Computed values

Calculations on a Ga atom (bonded to 5 O; 3.21 Å from the defect) at an O vacancy (charge 0; the missing O was bonded to 2 Ga and 1 Zn; nearest metals Zn at 1.6 Å, Ga at 1.7 Å, Ga at 1.7 Å, Ga at 3.2 Å and Ga at 3.7 Å) in non-crystalline Ga-Zn oxide of metal composition Ga:Zn = 5:1 with LAK on r2SCAN geometries (remark: such values missed their lab check; a learned potential made the glass) yield a ⁷¹Ga QCC (C_Q) of 8.7 MHz.
Calculations on a Ga atom (bonded to 4 O; 3.72 Å from the defect) at an O vacancy (charge 0; the missing O was bonded to 1 In, 2 Ga and 1 Zn; nearest metals Ga at 1.5 Å, Zn at 1.8 Å, In at 2.3 Å, Ga at 2.8 Å and Zn at 3.1 Å) in amorphous indium gallium zinc oxide with an atomic ratio of In:Ga:Zn = 1:4:1 with r²SCAN (remark: such values missed their lab check; a learned potential made the glass) yield a ⁷¹Ga QCC (C_Q) of 5.1 MHz and a quadrupolar asymmetry parameter η_Q of 0.73.
Calculations on a Ga atom (bonded to 5 O at 1.89 to 2.16 Å) (the higher in coupling of 2 such) in amorphous Ga2O3 (a-Ga2O3) (pristine, quenched model 6) with r2SCAN with semicore states (remark: such values missed their lab check; a learned potential made the glass) yield a ⁷¹Ga QCC (C_Q) of 22.2 MHz.
With LAK on r2SCAN geometries, we obtain for a Ga atom (bonded to 4 O; 3.49 Å from the defect) at an O vacancy with one H 4.1 Å away (charge +1; as H on metal; the missing O was bonded to 3 Ga; the metals nearest to the vacant site are Ga at 2.2 Å, Ga at 2.6 Å, Ga at 2.9 Å, Ga at 3.1 Å and Ga at 3.1 Å) in non-crystalline In-Ga oxide of metal composition In:Ga = 1:5 (remark: such values missed their lab check; a learned potential made the glass) a ⁷¹Ga QCC (C_Q) of -18.9 MHz.
Calculations on a Ga atom (neighbours O at 1.86, 1.88, 1.89 and 2.05 Å; H at 1.70 Å; nearest metal Ga at 2.78 Å; 1.7 Å from the defect) at an O vacancy holding one H (charge +1; as H on metal; the missing O was bonded to 1 In and 3 Ga; nearest metals Ga at 1.9 Å, Ga at 1.9 Å, Ga at 2.2 Å, In at 2.3 Å and Ga at 3.4 Å) in amorphous In-Ga oxide (In:Ga = 1:2) with LAK on r2SCAN geometries (remark: such values missed their lab check; a learned potential made the glass) yield a ⁷¹Ga QCC (C_Q) of -21.5 MHz and a quadrupolar asymmetry parameter η_Q of 0.31.
With HSE06 on r2SCAN geometries, we obtain for a Ga atom (bonded to 5 O; 3.31 Å from the defect) at interstitial H (charge -1; as H on metal; nearest metals Ga at 1.6 Å, In at 2.0 Å, Ga at 2.7 Å, In at 2.7 Å and Ga at 3.3 Å) in amorphous In-Ga oxide (In:Ga = 1:1) (remark: such values missed their lab check; a learned potential made the glass; usually not the lowest form at this charge) a ⁷¹Ga QCC (C_Q) of 12.4 MHz.
With LAK on r2SCAN geometries, we obtain for a Ga atom (bonded to 4 O at 1.82 to 1.86 Å) in amorphous indium gallium zinc oxide with an atomic ratio of In:Ga:Zn = 3:2:1 (pristine, quenched model 4) (remark: such values missed their lab check; a learned potential made the glass) a ⁷¹Ga QCC (C_Q) of -16.2 MHz.
Calculations on a Ga atom (bonded to 4 O at 1.80 to 1.91 Å) (the higher in coupling of 2 such) in amorphous In-Ga-Zn oxide (In:Ga:Zn = 2:3:1) (defect-free, quenched sample 4) with r2SCAN with semicore states (remark: such values missed their lab check; a learned potential made the glass) yield a ⁷¹Ga QCC (C_Q) of -13.2 MHz.
With LAK on r2SCAN geometries, we obtain for a Ga atom (bonded to 5 O; 2.58 Å from the defect) at interstitial H (charge -1; as a hydroxyl; nearest metals Ga at 2.4 Å, Ga at 2.6 Å, Ga at 2.8 Å, Ga at 2.9 Å and Ga at 3.1 Å) in non-crystalline Ga-Zn oxide of metal composition Ga:Zn = 2:1 (remark: such values missed their lab check; a learned potential made the glass; metals trap two of the electrons) a ⁷¹Ga QCC (C_Q) of -16.8 MHz.
With LAK on r2SCAN geometries, we obtain for a Ga atom (bonded to 4 O; 2.71 Å from the defect) at interstitial H (charge +1; as a hydroxyl; nearest metals Ga at 2.4 Å, Zn at 2.4 Å, Ga at 2.7 Å, Ga at 2.7 Å and Zn at 2.9 Å) in non-crystalline Ga-Zn oxide of metal composition Ga:Zn = 1:1 (remark: such values missed their lab check; a learned potential made the glass; includes a lasting rearrangement of the glass) a ⁷¹Ga QCC (C_Q) of 13.5 MHz.
With r²SCAN, we obtain for a Ga atom (neighbours O at 1.87, 1.89, 1.95 and 1.98 Å; H at 1.93 Å; nearest metal In at 3.03 Å; 1.93 Å from the defect) at an O vacancy with one H 2.6 Å away (charge -1; as H on metal; the missing O was bonded to 3 In and 1 Ga; the metals nearest to the vacant site are In at 1.7 Å, Ga at 2.2 Å, In at 2.2 Å, Ga at 2.5 Å and Ga at 3.5 Å) in non-crystalline In-Ga oxide of metal composition In:Ga = 2:1 (remark: such values missed their lab check; a learned potential made the glass; metals trap two of the electrons, and in HSE06 such forms are almost never as stable as charge +1) a ⁷¹Ga QCC (C_Q) of 10.3 MHz and a quadrupolar asymmetry parameter η_Q of 0.38.